With harmonic transition-state theory on optB88-vdW//rev-vdW-DF2, we obtain for the reaction SiFI2* → SiI2* + F* on Co/Si-terminated CoSi2(110) (remark: the same calculation in rev-vdW-DF2 missed its lab check on barriers) a log₁₀ of the forward rate constant kf (s⁻¹) at 200 °C of 4.1, a log₁₀ of the forward rate constant kf (s⁻¹) at 300 °C of 5.5 and a log₁₀ of the forward rate constant kf (s⁻¹) at 400 °C of 6.6.
Calculations on the SiH₃SiH₂SiH₂–H bond-breaking step Si₃H₈* → SiH₃SiH₂SiH₂* + H* on Si-terminated TaSi₂(101̄2) with 7.9 CH₃O nm⁻² preadsorbed (surface cell area 1.53 nm²) with harmonic transition-state theory on rev-vdW-DF2 (remark: this method missed its lab check on clean surfaces' barriers; the surface itself rearranges; the layer rearranges into a lower form than its reference; an adsorbed state may be short-lived; it may split as it lands; the layer has a lower arrangement that the search missed; counts from the reactant's rearranged layer; the top may be too high, as its layer is in a higher form than the reactant's; the search may have missed a lower arrangement of the layer; may include a further rebuilding of the surface; getting through the layer probably has a higher barrier) yield a log₁₀ of the forward rate constant kf (s⁻¹) at 200 °C of -1.2, a log₁₀ of the forward rate constant kf (s⁻¹) at 300 °C of 0.8 and a log₁₀ of the forward rate constant kf (s⁻¹) at 400 °C of 2.3.
With harmonic transition-state theory on optB88-vdW//rev-vdW-DF2, we obtain for SiOC(CH₃)(CHC(CH₃)(O))(a) fragmentation to acac(a) + Si(a) on (111)-oriented platinum (acac: acetylacetonate) (remark: the same calculation in rev-vdW-DF2 missed its lab check on barriers) a log₁₀ of the forward rate constant kf (s⁻¹) at 200 °C of 4.5, a log₁₀ of the forward rate constant kf (s⁻¹) at 300 °C of 6.2, a log₁₀ of the forward rate constant kf (s⁻¹) at 400 °C of 7.3 and a base-10 logarithm of the per-site reverse rate constant in s⁻¹ at 300 °C and unit coverages of 12.1.
Calculations on the reaction SiI2OH* → SiIOH* + I* on Si-terminated hexagonal MoSi2(10-11) with harmonic transition-state theory on r²SCAN+rVV10//rev-vdW-DF2 (remark: the same calculation in rev-vdW-DF2 missed its lab check on barriers; the barrier may be too low, as DFT didn't follow the whole path) yield a log₁₀ of the forward rate constant kf (s⁻¹) at 200 °C of 11.4, a log₁₀ of the forward rate constant kf (s⁻¹) at 300 °C of 11.6 and a log₁₀ of the forward rate constant kf (s⁻¹) at 400 °C of 11.8.
With harmonic transition-state theory on rev-vdW-DF2, we obtain for the elementary step *HCl → *Cl + *H on the Al-terminated (101̄1) surface of Ni₂Al₃ (remark: this method missed its lab check on barriers) a log₁₀ of the forward rate constant kf (s⁻¹) at 200 °C of 12.3, a log₁₀ of the forward rate constant kf (s⁻¹) at 300 °C of 12.2, a log₁₀ of the forward rate constant kf (s⁻¹) at 400 °C of 12.2, a base-10 logarithm of the per-site reverse rate constant in s⁻¹ at 300 °C and unit coverages of -6.0 and a base-10 logarithm of the reactive sticking coefficient at 300 °C of -0.1.
Calculations on the reaction Sc(Me-amd)3* → Sc(Me-amd)2* + Me-amd* on Al/Sc-terminated Al3Sc(111) precovered with 10.3 Sc per nm² (2.03 nm² cell, Me-amd: N,N'-dimethylacetamidinate) with harmonic transition-state theory on r²SCAN+rVV10//rev-vdW-DF2 (remark: the same calculation in rev-vdW-DF2 missed its lab check on clean surfaces' barriers; the surface itself rearranges; may include the slab's own magnetism; the program warned about an electronic state; may be too fast, as any rise to the separated fragments isn't counted) yield a log₁₀ of the forward rate constant kf (s⁻¹) at 200 °C of 10.4, a log₁₀ of the forward rate constant kf (s⁻¹) at 300 °C of 10.8, a log₁₀ of the forward rate constant kf (s⁻¹) at 400 °C of 11.1 and a base-10 logarithm of the reactive sticking coefficient at 300 °C of 0.0.
With harmonic transition-state theory on optB88-vdW//rev-vdW-DF2, we obtain for the reaction Ru(C2H5)Cp(CO)2* → Ru(CH3CH)Cp(CO)2* + H* on Ru(0001) precovered with 5.0 O per nm² (1.59 nm² cell) (remark: the same calculation in rev-vdW-DF2 missed its lab check on clean surfaces' barriers; may be too fast, as any rise to the separated fragments isn't counted) a log₁₀ of the forward rate constant kf (s⁻¹) at 200 °C of 7.3, a log₁₀ of the forward rate constant kf (s⁻¹) at 300 °C of 8.2 and a log₁₀ of the forward rate constant kf (s⁻¹) at 400 °C of 8.8.
With harmonic transition-state theory on optB88-vdW//rev-vdW-DF2, we obtain for the decomposition of adsorbed SiCl₄ to adsorbed SiCl₃ and adsorbed Cl on silicon-terminated NiSi₂(111) with 13.0 preadsorbed silicon atoms per square nanometer (surface cell area 1.15 nm²) (remark: the same calculation in rev-vdW-DF2 missed its lab check on clean surfaces' barriers; the saddle is mainly another motion than the bond's breaking) a log₁₀ of the forward rate constant kf (s⁻¹) at 200 °C of 6.9, a log₁₀ of the forward rate constant kf (s⁻¹) at 300 °C of 7.8, a log₁₀ of the forward rate constant kf (s⁻¹) at 400 °C of 8.5 and a base-10 logarithm of the reactive sticking coefficient at 300 °C of -3.0.
With harmonic transition-state theory on optB88-vdW//rev-vdW-DF2, we obtain for the elementary step W((CH₃)₃CN)(ads) → W(ads) + (CH₃)₃CN(ads) on the W(110) surface (remark: the same calculation in rev-vdW-DF2 missed its lab check on barriers; a bond is so stretched that an adsorbate may be little more than its pieces; a ligand is bound by another atom than usual) a log₁₀ of the forward rate constant kf (s⁻¹) at 200 °C of 4.9, a log₁₀ of the forward rate constant kf (s⁻¹) at 300 °C of 6.2 and a log₁₀ of the forward rate constant kf (s⁻¹) at 400 °C of 7.2.
Calculations on the reaction Si(CH3)3(OCH(CH2N(CH3)2)(CH3))* → dmap* + Si(CH3)3* on Cu(111) (dmap: 1-dimethylamino-2-propoxide) with harmonic transition-state theory on rev-vdW-DF2 (remark: this method missed its lab check on barriers) yield a log₁₀ of the forward rate constant kf (s⁻¹) at 200 °C of -5.5, a log₁₀ of the forward rate constant kf (s⁻¹) at 300 °C of -2.6, a log₁₀ of the forward rate constant kf (s⁻¹) at 400 °C of -0.5, a base-10 logarithm of the per-site reverse rate constant in s⁻¹ at 300 °C and unit coverages of 0.4 and a base-10 logarithm of the reactive sticking coefficient at 300 °C of -13.4.
With harmonic transition-state theory on r²SCAN+rVV10//rev-vdW-DF2, we obtain for the reaction Hf(cyclo[CCHCHCHCH])Cl* → Hf(cyclo[CCHCHCHCH])* + Cl* on Hf/N-terminated HfN(100) (remark: the same calculation in rev-vdW-DF2 missed its lab check on barriers) a log₁₀ of the forward rate constant kf (s⁻¹) at 200 °C of -0.6, a log₁₀ of the forward rate constant kf (s⁻¹) at 300 °C of 1.7, a log₁₀ of the forward rate constant kf (s⁻¹) at 400 °C of 3.4 and a base-10 logarithm of the per-site reverse rate constant in s⁻¹ at 300 °C and unit coverages of 8.2.
With harmonic transition-state theory on optB88-vdW//rev-vdW-DF2, we obtain for the reaction HCOOH* → HCO* + OH* on Rh(111) precovered with 1.3 hfac per nm² (1.57 nm² cell, hfac: hexafluoroacetylacetonate) (remark: the same calculation in rev-vdW-DF2 missed its lab check on clean surfaces' barriers; the barrier may be too high, as the path starts above the reactants' lowest state) a log₁₀ of the forward rate constant kf (s⁻¹) at 200 °C of 6.7, a log₁₀ of the forward rate constant kf (s⁻¹) at 300 °C of 7.7, a log₁₀ of the forward rate constant kf (s⁻¹) at 400 °C of 8.4 and a base-10 logarithm of the per-site reverse rate constant in s⁻¹ at 300 °C and unit coverages of 7.3.
Calculations on adsorbed CH₃CCHC(CH₂)O → adsorbed CH₂CCHC(CH₂)O + adsorbed H on η2-CuAl(001) with Al/Cu termination, lattice axes labelled so that b < c < a with harmonic transition-state theory on r²SCAN+rVV10//rev-vdW-DF2 (remark: the same calculation in rev-vdW-DF2 missed its lab check on barriers) yield a log₁₀ of the forward rate constant kf (s⁻¹) at 200 °C of -1.0, a log₁₀ of the forward rate constant kf (s⁻¹) at 300 °C of 1.3, a log₁₀ of the forward rate constant kf (s⁻¹) at 400 °C of 2.9 and a base-10 logarithm of the per-site reverse rate constant in s⁻¹ at 300 °C and unit coverages of 4.5.
Calculations on AlH(CH₃)₂* dissociation to AlH(CH₃)* and CH₃* on Al-precovered, Al-terminated Al₃Ta(110) (17.2 added atoms/nm²) (surface cell area 1.4 nm²) with harmonic transition-state theory on r²SCAN+rVV10//rev-vdW-DF2 (remark: the same calculation in rev-vdW-DF2 missed its lab check on clean surfaces' barriers; the barrier may be too high, as the path starts above the reactants' lowest state) yield a log₁₀ of the forward rate constant kf (s⁻¹) at 200 °C of 8.3, a log₁₀ of the forward rate constant kf (s⁻¹) at 300 °C of 9.0, a log₁₀ of the forward rate constant kf (s⁻¹) at 400 °C of 9.4 and a base-10 logarithm of the reactive sticking coefficient at 300 °C of 0.0.
Calculations on the elementary step Mo(CH₂CHCHCH₂)₃* → Mo(CH₂CHCHCH₂)₂* + CH₂CHCHCH₂* on Mo(110) at an O precoverage of 11.4 nm⁻² (surface cell area 1.75 nm²) with harmonic transition-state theory on optB88-vdW//rev-vdW-DF2 (remark: the same calculation in rev-vdW-DF2 missed its lab check on clean surfaces' barriers; the layer has a lower arrangement that the search missed; the barrier may be far too high, as the path may not begin at the reactant's lowest pose; the layer rearranges into a higher form than its reference, and a lower one may exist; only an estimate, as no saddle converged; may be too fast, as any rise to the separated fragments isn't counted) yield a log₁₀ of the forward rate constant kf (s⁻¹) at 200 °C of -7.7, a log₁₀ of the forward rate constant kf (s⁻¹) at 300 °C of -4.0 and a log₁₀ of the forward rate constant kf (s⁻¹) at 400 °C of -1.4.
With harmonic transition-state theory on r²SCAN+rVV10//rev-vdW-DF2, we obtain for H elimination from adsorbed Ir(hfac)(CO)₂, Ir(hfac)(CO)₂* → Ir(CF₃C(O)CC(CF₃)O)(CO)₂* + H*, on Ir(111) at an Si precoverage of 7.4 nm⁻² (1.61 nm² cell, hfac: hexafluoroacetylacetonate) (remark: the same calculation in rev-vdW-DF2 missed its lab check on clean surfaces' barriers; the surface itself rearranges; may be too fast, as any rise to the separated fragments isn't counted) a log₁₀ of the forward rate constant kf (s⁻¹) at 200 °C of -6.8, a log₁₀ of the forward rate constant kf (s⁻¹) at 300 °C of -3.2, a log₁₀ of the forward rate constant kf (s⁻¹) at 400 °C of -0.6 and a base-10 logarithm of the reactive sticking coefficient at 300 °C of 0.0.
Calculations on the reaction Al(C2H5)2(EtCp)* → Al(C2H5)2* + (EtCp)* on Al/Ru-terminated RuAl(110) with harmonic transition-state theory on RPBE//rev-vdW-DF2 (remark: an adsorbate's ring lies on the surface, and has nearly left its metal) yield a log₁₀ of the forward rate constant kf (s⁻¹) at 200 °C of 13.0, a log₁₀ of the forward rate constant kf (s⁻¹) at 300 °C of 13.1 and a log₁₀ of the forward rate constant kf (s⁻¹) at 400 °C of 13.1.
Calculations on the reaction (Cp)* → cyclo[CCHCHCHCH]* + H* on Si-terminated PtSi(011) (axes b < a < c) precovered with 15.8 Si per nm² (1.58 nm² cell) with harmonic transition-state theory on optB88-vdW//rev-vdW-DF2 (remark: the same calculation in rev-vdW-DF2 missed its lab check on clean surfaces' barriers; the surface itself rearranges; the layer rearranges into a higher form than its reference, and a lower one may exist; an adsorbed state may be short-lived; the search may have missed a lower arrangement of the layer) yield a log₁₀ of the forward rate constant kf (s⁻¹) at 200 °C of 1.4, a log₁₀ of the forward rate constant kf (s⁻¹) at 300 °C of 3.8 and a log₁₀ of the forward rate constant kf (s⁻¹) at 400 °C of 5.6.
With harmonic transition-state theory on RPBE//rev-vdW-DF2, we obtain for the reaction Sc(N(CH3)2)3* + H* → Sc(N(CH3)2)2* + HN(CH3)2* on Sc/Si-terminated ScSi(010) (axes c < a < b) (remark: the saddle is only one stage's, and another may be higher; DFT didn't follow the whole path) a common logarithm of the rate constant of the forward reaction in s⁻¹ per site, at 200 °C and unit coverages of -6.1, a common logarithm of the rate constant of the forward reaction in s⁻¹ per site, at 300 °C and unit coverages of -2.9, a common logarithm of the rate constant of the forward reaction in s⁻¹ per site, at 400 °C and unit coverages of -0.5 and a base-10 logarithm of the per-site reverse rate constant in s⁻¹ at 300 °C and unit coverages of 6.1.
Calculations on the reaction SiH4* → SiH3* + H* on Si-terminated tetragonal WSi2(112) precovered with 7.2 Si per nm² (1.24 nm² cell) with harmonic transition-state theory on rev-vdW-DF2 (remark: this method missed its lab check on clean surfaces' barriers) yield a log₁₀ of the forward rate constant kf (s⁻¹) at 200 °C of 3.8, a log₁₀ of the forward rate constant kf (s⁻¹) at 300 °C of 5.0, a log₁₀ of the forward rate constant kf (s⁻¹) at 400 °C of 5.9 and a base-10 logarithm of the reactive sticking coefficient at 300 °C of -6.6.
Calculations on the surface reaction cyclo[CH(SiI₃)CHCHCHCH]* -> cyclo[CH(SiI₂)CHCHCHCH]* + I* on the (131) face of C54 TiSi₂, Si/Ti-terminated, in the a < b < c setting with harmonic transition-state theory on r²SCAN+rVV10//rev-vdW-DF2 (remark: the same calculation in rev-vdW-DF2 missed its lab check on barriers; close to its periodic image, so may depend on the cell's size; it probably has a faster way to split) yield a log₁₀ of the forward rate constant kf (s⁻¹) at 200 °C of 11.8, a log₁₀ of the forward rate constant kf (s⁻¹) at 300 °C of 11.8, a log₁₀ of the forward rate constant kf (s⁻¹) at 400 °C of 11.9, a base-10 logarithm of the per-site reverse rate constant in s⁻¹ at 300 °C and unit coverages of -8.5 and a base-10 logarithm of the reactive sticking coefficient at 300 °C of 0.0.
With harmonic transition-state theory on optB88-vdW//rev-vdW-DF2, we obtain for the reaction Al(Me-amd)I2* → AlI₂* + Me-amd* on Al-terminated NiAl(100) (Me-amd: N,N'-dimethylacetamidinate) (remark: the same calculation in rev-vdW-DF2 missed its lab check on barriers; a bond is so stretched that an adsorbate may be little more than its pieces; the surface itself rearranges; only an estimate, as no saddle converged; further bonds break past the saddle) a log₁₀ of the forward rate constant kf (s⁻¹) at 200 °C of 1.4, a log₁₀ of the forward rate constant kf (s⁻¹) at 300 °C of 3.2 and a log₁₀ of the forward rate constant kf (s⁻¹) at 400 °C of 4.6.
Calculations on the reaction SiH₃N(C(CH₃)(NCH(CH₃)₂))(CH(CH₃)₂)* → iPr-amd* + SiH₃* on Ni/Si-terminated NiSi(010) (axes b < a < c) (iPr-amd: N,N'-diisopropylacetamidinate) with harmonic transition-state theory on r²SCAN+rVV10//rev-vdW-DF2 (remark: the same calculation in rev-vdW-DF2 missed its lab check on barriers; a lower, chelated state may have been missed; the surface itself rearranges; the barrier may be too low, as DFT didn't follow the whole path) yield a log₁₀ of the forward rate constant kf (s⁻¹) at 200 °C of 3.5, a log₁₀ of the forward rate constant kf (s⁻¹) at 300 °C of 5.4 and a log₁₀ of the forward rate constant kf (s⁻¹) at 400 °C of 6.7.
Calculations on dissociation of adsorbed Ni(CH₂CHCH₂)₂ into Ni(CH₂CHCH₂)(CH₂CCH₂)* and H* on Ni-terminated δ-Ni₂Si(100) (lattice parameters b < a < c) bearing 4.8 I atoms per nm² (surface cell area 1.05 nm²) with harmonic transition-state theory on RPBE//rev-vdW-DF2 (remark: close to its periodic image, so may depend on the cell's size; the barrier may be too high, as the path starts above the reactants' lowest state; the layer rearranges into a higher form than its reference, and a lower one may exist; may be too fast, as any rise to the separated fragments isn't counted; the reactant is unbound in this method, so this means little) yield a log₁₀ of the forward rate constant kf (s⁻¹) at 200 °C of -7.1, a log₁₀ of the forward rate constant kf (s⁻¹) at 300 °C of -3.7 and a log₁₀ of the forward rate constant kf (s⁻¹) at 400 °C of -1.3.